First-principles data

[a search for hops corrected in HSE06 (with a learned potential, which alone relaxed some or all structures)] niobium sesquioxide (space group C2/c) (remark: here with no correction for the supercell's size): O vacancy migration barrier for 3D diffusion (HSE06) = 2.31 eV
[HSE06 (on a learned potential's structures, which DFT didn't relax again where its forces were small, with any size correction from that potential's own relaxations, and in HSE06's lattice)] BiInO4 (space group Cmmm) (remark: here with no correction for the supercell's size): O vacancy migration barrier for 3D diffusion (HSE06) = 1.24 eV
[HSE06 (on a learned potential's structures, which DFT didn't relax again where its forces were small, with any size correction from that potential's own relaxations, and in HSE06's lattice)] Ba3Nb4O12 (space group Im-3m): O vacancy migration barrier for 3D diffusion (HSE06) = 1.05 eV
[HSE06 (on a learned potential's structures, which DFT didn't relax again where its forces were small, with any size correction from that potential's own relaxations, and in HSE06's lattice)] TiSnO4 (space group P-42_1m), ion: O, by: vacancy, directions: 3 (remark: here with no correction for the supercell's size): O vacancy migration barrier for 3D diffusion (HSE06) = 1.71 eV
[HSE06 (on a learned potential's structures, which DFT didn't relax again where its forces were small, with any size correction from that potential's own relaxations, and in HSE06's lattice)] barium hexatitanate (space group P-1) (remark: here with no correction for the supercell's size): O vacancy migration barrier for 3D diffusion (HSE06) = 1.48 eV
[HSE06 (on a learned potential's structures, which DFT didn't relax again where its forces were small, with any size correction from that potential's own relaxations, and in HSE06's lattice)] cubic potassium tantalum oxide (remark: here with no correction for the supercell's size): O vacancy migration barrier for 3D diffusion (HSE06) = 0.85 eV
[HSE06 (on a learned potential's structures, which DFT didn't relax again where its forces were small, with any size correction from that potential's own relaxations, and in HSE06's lattice)] ZnHfO3 (space group R-3c) (remark: here with no correction for the supercell's size): O vacancy migration barrier for 3D diffusion (HSE06) = 1.03 eV
[a search for hops corrected in HSE06 (with a learned potential, which alone relaxed some or all structures)] Lu6WO12 (space group R-3) (remark: here with no correction for the supercell's size): O vacancy migration barrier for 3D diffusion (HSE06) = 1.17 eV
[a search for hops corrected in HSE06 (with a learned potential, which alone relaxed some or all structures)] Ba4Hf3O10 (space group I4/mmm) (remark: here with no correction for the supercell's size): O vacancy migration barrier for 3D diffusion (HSE06) = 1.78 eV
[HSE06 (on a learned potential's structures, which DFT didn't relax again where its forces were small, with any size correction from that potential's own relaxations, and in HSE06's lattice)] La3ScO6 (space group R-3) (remark: here with no correction for the supercell's size): O vacancy migration barrier for 3D diffusion (HSE06) = 0.70 eV
[HSE06 (on a learned potential's structures, which DFT didn't relax again where its forces were small, with any size correction from that potential's own relaxations, and in HSE06's lattice)] orthorhombic La2CoO4 (remark: here with no correction for the supercell's size): O vacancy migration barrier for 3D diffusion (HSE06) = 1.12 eV
[a search for hops corrected in HSE06 (with a learned potential, which alone relaxed some or all structures)] Lu2ZrO5 (space group Cmcm) (remark: here with no correction for the supercell's size): O vacancy migration barrier for 3D diffusion (HSE06) = 2.08 eV
[HSE06 (on a learned potential's structures, which DFT didn't relax again where its forces were small, with any size correction from that potential's own relaxations, and in HSE06's lattice)] CaMnTeO6 (space group P312), ion: O, by: vacancy, directions: 3 (remark: here with no correction for the supercell's size): O vacancy migration barrier for 3D diffusion (HSE06) = 3.41 eV
[a search for hops corrected in HSE06 (with a learned potential, which alone relaxed some or all structures)] copper(II) chromite (space group I4_1/amd), ion: O, by: vacancy, directions: 3: O vacancy migration barrier for 3D diffusion (HSE06) = 1.52 eV
[a search for hops corrected in HSE06 (with a learned potential, which alone relaxed some or all structures)] Ba2Hf7O16 (space group R-3): O vacancy migration barrier for 3D diffusion (HSE06) = 2.71 eV
[a search for hops corrected in HSE06 (with a learned potential, which alone relaxed some or all structures)] HfMoO4 (space group C2/m) (remark: here with no correction for the supercell's size): O vacancy migration barrier for 3D diffusion (HSE06) = 1.42 eV
[HSE06 (on a learned potential's structures, which DFT didn't relax again where its forces were small, with any size correction from that potential's own relaxations, and in HSE06's lattice)] ZrGe2O6 (space group P-31m) (remark: here with no correction for the supercell's size): O vacancy migration barrier for 3D diffusion (HSE06) = 2.09 eV
[HSE06 (on a learned potential's structures, which DFT didn't relax again where its forces were small, with any size correction from that potential's own relaxations, and in HSE06's lattice)] LiNbO3-type zinc metatitanate, ion: O, by: vacancy, directions: 3: O vacancy migration barrier for 3D diffusion (HSE06) = 0.95 eV
[a search for hops corrected in HSE06 (with a learned potential, which alone relaxed some or all structures)] pyrochlore neodymium zirconium oxide (remark: here with no correction for the supercell's size): O vacancy migration barrier for 3D diffusion (HSE06) = 0.70 eV
[HSE06 (on a learned potential's structures, which DFT didn't relax again where its forces were small, with any size correction from that potential's own relaxations, and in HSE06's lattice)] orthorhombic lanthanum scandium oxide (space group Pnma): O vacancy migration barrier for 3D diffusion (HSE06) = 0.57 eV
[a search for hops corrected in HSE06 (with a learned potential, which alone relaxed some or all structures)] monoclinic AlNbO4 (space group C2/m), ion: O, by: vacancy, directions: 3 (remark: here with no correction for the supercell's size): O vacancy migration barrier for 3D diffusion (HSE06) = 2.00 eV
[HSE06 (on a learned potential's structures, which DFT didn't relax again where its forces were small, with any size correction from that potential's own relaxations, and in HSE06's lattice)] praseodymium orthoniobate (space group C2/c) (remark: here with no correction for the supercell's size): O vacancy migration barrier for 3D diffusion (HSE06) = 0.89 eV
[a search for hops corrected in HSE06 (with a learned potential, which alone relaxed some or all structures)] wolframite-type scandium orthoniobate (remark: here with no correction for the supercell's size): O vacancy migration barrier for 3D diffusion (HSE06) = 1.59 eV
[a search for hops corrected in HSE06 (with a learned potential, which alone relaxed some or all structures)] orthorhombic perovskite gadolinium orthogallate, ion: O, by: vacancy, directions: 3 (remark: here with no correction for the supercell's size): O vacancy migration barrier for 3D diffusion (HSE06) = 0.53 eV